CrGa in No. 4
functional: DFT (r2SCAN)
mean bond length between the Ga site and its 13 nearest neighbours: 2.835 angstrom